Calculated properties

formula  case  method  remark  result
Si(100)(2×1) saturated with one NH$_2$/H pair per dimer (all NH$_2$ on one side of the row)  reaction MoCl5 → MoCl5* (in which the surface's Si-Si bond parts), 1.18 nm² cell, gas at 10 Pa  transition-state theory on rev-vdW-DF2//r²SCAN+rVV10  this method missed its lab check on sticking probabilities; includes a rearrangement of the surface; other bonds change too; the adsorbed molecule has a nearly broken bond; the product can fall back, so it assumes a further step that takes 1 s; with estimated vibrations  log10 of the net rate per site in s⁻¹, ignoring competing reactions (150 °C) -7.9; log10 of the net rate per site in s⁻¹, ignoring competing reactions (250 °C) -6.6; log10 of the net rate per site in s⁻¹, ignoring competing reactions (350 °C) -7.1; log10 of the net rate per site in s⁻¹, ignoring competing reactions (450 °C) -8.1
amorphous MoO3 with 4.1 OH per nm² (a model of molybdenum's native oxide), carrying the product of Ru(chd)(CO)3 → Ru(chd)(CO)2* + CO  reaction Ru(chd)(CO)2* + H2 → RuH(CO)2(chd·H)*, 1.46 nm² cell  r²SCAN+rVV10  its electronic state is in doubt; one patch of a glass that a learned potential made; the precursor's own reaction is doubtful  Bader charge of the reacting Ru atom at the transition state 0.79 e; Bader charge of the reacting C atom at the transition state -0.10 e
amorphous Si$_3$N$_4$, surface groups: 4.3 NH$_2$/nm² + 4.3 NH/nm²  reaction N-H* + Si(NCO)4 → N-Si(NCO)3* + HNCO, 1.16 nm² cell  optB88-vdW//r²SCAN+rVV10  not checked against measurements; its edge-sharing tetrahedra may be unusually reactive; one patch of a glass that a learned potential made; the slab has a lower form  reaction energy (from the separated reactants to the adsorbed products) -1.53 eV; reaction energy (from the separated reactants to the separated products) -0.93 eV; desorption energy of the gaseous product 0.61 eV
a-SiO$_2$ with an OH site density of 4.1 sites/nm²  reaction [C6H5O]* + MoO2Cl2 → Cl* + [C6H5O]MoO2Cl at a full inhibitor layer of phenol (bound by phenol + OH* → C6H5O* + H2O; 4.1 per nm²), less one molecule per cell,, 1.45 nm² cell, gas at 10 Pa  transition-state theory on optB88-vdW//r²SCAN+rVV10  not checked against measurements; one patch of a glass that a learned potential made; the slab has a lower form; with estimated vibrations  log10 of the net rate per site in s⁻¹, ignoring competing reactions (250 °C) -13.0; log10 of the net rate per site in s⁻¹, ignoring competing reactions (400 °C) -10.3; log10 of the net rate per site in s⁻¹, ignoring competing reactions (550 °C) -8.6
clean W(110)  reaction C4H9S* → C4H9* + S* at a full inhibitor layer of butanethiol (bound by BuSH → C4H9S* + ½ H2; 6.1 per nm²), 1.48 nm² cell  transition-state theory on rev-vdW-DF2//r²SCAN+rVV10  r2SCAN+rVV10 missed its lab check on layers' densities and losses; the loss may only thin the layer; the product can fall back, so it assumes a further step that takes 1 s; the products may lie far above their lowest places; with estimated vibrations  log10 of the net rate per site in s⁻¹, ignoring competing reactions (150 °C) 3.7; log10 of the net rate per site in s⁻¹, ignoring competing reactions (250 °C) 2.9; log10 of the net rate per site in s⁻¹, ignoring competing reactions (350 °C) 2.4; log10 of the net rate per site in s⁻¹, ignoring competing reactions (450 °C) 2.0
amorphous Al2O3 with 7.2 OH per nm²  reaction SiMe2(NMe2)2 → SiMe2(NMe2)* + NMe2* (with one of the surface's OH pulled off it and onto the Si in the product's settled form, so that the unit has no bond to the surface; SiMe2(NMe2)2 = bis(dimethylamino)dimethylsilane), 1.11 nm² cell, gas at 10 Pa  transition-state theory on ωB97M-V//r²SCAN+rVV10  r2SCAN+rVV10 missed its lab check on sticking probabilities; one patch of a glass that a learned potential made; other bonds change too; the saddle covers only part of the step; the slab has a lower form; with estimated vibrations  log10 of the rate constant of the reaction from the adsorbed state in s⁻¹ (250 °C) -5.1
hydroxylated monoclinic ZrO2(-111), with 4.5 bridging OH per nm², carrying the product of Ru(acac)2(CO)2 → Ru(acac)(CO)2* + acac*  reaction Ru(acac)(CO)2* + H2 → RuH(CO)2* + Hacac, 1.33 nm² cell  r²SCAN+rVV10  not checked against measurements; the precursor's own reaction is doubtful  reaction energy (from the separated reactants to the adsorbed products) 1.21 eV; reaction energy (from the separated reactants to the separated products) 1.77 eV; desorption energy of the gaseous product 0.56 eV
wurtzite CoO(0001) with 5.7 bridging OH per nm² (a model of cobalt's native oxide)  reaction RuCpEt(CO)2 → Ru(C5H5)Et(CO)* + CO (RuCpEt(CO)2 = dicarbonyl(cyclopentadienyl)(ethyl)ruthenium), 1.40 nm² cell  r²SCAN+rVV10  other bonds change too  length of the new Ru-O bond in the product 2.08 Å
a-Si$_2$N$_2$O with mixed termination (1.7 NH$_2$ + 3.4 OH + 3.4 NH per nm²)  tricarbonyl(2,3-dimethylbutadiene)ruthenium adsorbed, 1.18 nm² cell  transition-state theory on ωB97M-V//r²SCAN+rVV10  not checked against measurements; one patch of a glass that a learned potential made; the slab has a lower form  Arrhenius activation energy of molecular desorption (250 °C) 0.78 eV; log10 of the rate constant of molecular desorption in s⁻¹ (150 °C) 9.4; log10 of the rate constant of molecular desorption in s⁻¹ (250 °C) 11.2; log10 of the rate constant of molecular desorption in s⁻¹ (350 °C) 12.3
TiN(100) (clean surface)  reaction C8H18O3P* + H2 → OctPO3H2 + H* at a full inhibitor layer of octylphosphonic acid (bound by OctPO3H2 → PC8H18O3* + ½ H2; 5.0 per nm²), 1.78 nm² cell, gas at 10 Pa  transition-state theory on rev-vdW-DF2//r²SCAN+rVV10  r2SCAN+rVV10 missed its lab check on layers' densities and losses; the saddle may be that of another motion  Arrhenius activation energy of the reaction from the adsorbed state (250 °C) 1.62 eV; log10 of the rate constant of the reaction from the adsorbed state in s⁻¹ (250 °C) -3.2; log10 of the reverse rate constant in s⁻¹ (250 °C) 10.5; log10 of the reaction probability per collision (250 °C) -32.6
chlorinated monoclinic HfO2(-111), with 2.3 terminal Cl and 6.9 bridging Cl per nm²  reaction Cl* + Hf(NEtMe)4 → NEtMe* + HfCl(NEtMe)3 (Hf(NEtMe)4 = tetrakis(ethylmethylamido)hafnium), 1.31 nm² cell, gas at 10 Pa  transition-state theory on optB88-vdW//r²SCAN+rVV10  r2SCAN+rVV10 missed its lab check on sticking probabilities; includes the strain of a crowded layer  log10 of the net rate per site in s⁻¹, ignoring competing reactions (150 °C) -12.4; log10 of the net rate per site in s⁻¹, ignoring competing reactions (250 °C) -11.1; log10 of the net rate per site in s⁻¹, ignoring competing reactions (350 °C) -10.3; log10 of the net rate per site in s⁻¹, ignoring competing reactions (450 °C) -9.6
bare Ru(0001)  reaction Ru(tmm)(CO)3 → Ru(tmm)(CO)2* + CO* (Ru(tmm)(CO)3 = tricarbonyl(trimethylenemethane)ruthenium) at a full inhibitor layer of benzoic acid (bound by PhCOOH → C7H5O2* + ½ H2; 1.9 per nm²), 1.57 nm² cell  rev-vdW-DF2//r²SCAN+rVV10  not checked against measurements; the inhibitors move aside, over an unknown barrier  reaction energy (from the separated reactants to the adsorbed products) -0.59 eV
bare Cu(111)  reaction Ru(tmm)(CO)3 → Ru(CO)3* + tmm* (Ru(tmm)(CO)3 = tricarbonyl(trimethylenemethane)ruthenium) at a full inhibitor layer of butanoic acid (bound by nPrCOOH → C4H7O2* + ½ H2; 6.1 per nm²), less one molecule per cell,, 1.48 nm² cell  r²SCAN+rVV10  not checked against measurements; the inhibitors move aside, over an unknown barrier  reaction energy (from the separated reactants to the adsorbed products) 0.81 eV
amorphous RuO$_2$ film on Ru(0001) bearing 3.8 OH/nm² (model of the native oxide on Ru)  reaction Ru(tmm)(CO)3 → Ru(tmm)(CO)2* + CO (Ru(tmm)(CO)3 = tricarbonyl(trimethylenemethane)ruthenium) at a full inhibitor layer of butylphosphonic acid (bound by BuPO3H2 + OH* → PC4H10O3* + H2O; 3.8 per nm²), less one molecule per cell,, 1.57 nm² cell, gas at 10 Pa  transition-state theory on optB88-vdW//r²SCAN+rVV10  not checked against measurements; from a constrained structure, not a true saddle; its electronic state is in doubt; one patch of a glass that a learned potential made; the final products' energy is unknown; the reference layer relaxed to a lower form; with estimated vibrations  log10 of the net rate per site in s⁻¹, ignoring competing reactions (150 °C) -35.9; log10 of the net rate per site in s⁻¹, ignoring competing reactions (250 °C) -29.2; log10 of the net rate per site in s⁻¹, ignoring competing reactions (350 °C) -24.6
amorphous WO$_3$ with a surface OH density of 4.1 per nm², a proxy for native tungsten oxide, with the product of O-H* + MoOF$_4$ → O-MoOF$_3$* + HF in place  reaction MoOF3* + H2 → MoHOF2* + HF, 1.46 nm² cell  HSE06-D3(BJ)//r²SCAN+rVV10  not checked against measurements; one patch of a glass that a learned potential made; the precursor's own reaction is doubtful  activation barrier (from the adsorbed state) 1.44 eV; transition-state energy (relative to the separated reactants) 1.41 eV; reaction energy (from the separated reactants to the adsorbed products) 1.07 eV; reaction energy (from the separated reactants to the separated products) 1.46 eV; reaction energy (from the separated reactants to the separated products, with the surface annealed) 1.13 eV; desorption energy of the gaseous product 0.39 eV
bare Mo(110)  Mo(CO)6 adsorbed on a full inhibitor layer of 1,2,4-triazole (bound by triazole → C2H3N3*; 2.6 per nm²), less one molecule per cell,, 1.54 nm² cell  optB88-vdW//r²SCAN+rVV10  not checked against measurements; the adsorbed molecule has taken so much charge that it has all but reacted  molecular adsorption energy (negative if bound) -3.45 eV
clean Pt(111)  H2O adsorbed on a full inhibitor layer of acetylacetone (enol) (bound by Hacac → C5H7O2* + ½ H2; 2.4 per nm²), 1.67 nm² cell  transition-state theory on r²SCAN+rVV10  this method missed its lab check on layers' densities and losses  Arrhenius activation energy of molecular desorption (250 °C) 0.36 eV; log10 of the prefactor of molecular desorption in s⁻¹ (250 °C) 15.4; log10 of the rate constant of molecular desorption in s⁻¹ (150 °C) 11.2; log10 of the rate constant of molecular desorption in s⁻¹ (250 °C) 12.0; log10 of the rate constant of molecular desorption in s⁻¹ (350 °C) 12.5; log10 of the rate constant of molecular desorption in s⁻¹ (450 °C) 12.9
Si0.5Ge0.5(100), with OH on each dimer's Si and H on its Ge, on alternate sides of the row  reaction O-H* + MoOCl4 → O-MoOCl3* + HCl, 1.22 nm² cell, gas at 10 Pa  transition-state theory on r²SCAN+rVV10  this method missed its lab check on sticking probabilities; one random arrangement of the alloy  log10 of the reverse rate constant in s⁻¹ (250 °C) 11.2; log10 of the reaction probability per collision (250 °C) 0.0
clean Rh(111)  reaction MoO2Cl2 → MoOCl2* + O* at a full inhibitor layer of aniline (bound by aniline → C6H6N* + ½ H2; 3.0 per nm²), 0.99 nm² cell  r²SCAN+rVV10  not checked against measurements; an unconfirmed saddle; r2SCAN+rVV10's magnetism here may be an artefact  transition-state energy (relative to the separated reactants) 0.34 eV; activation barrier (from the adsorbed state) 1.43 eV; shift of the transition-state energy by the inhibitor (inhibited less uninhibited surface, each at its best site) 1.97 eV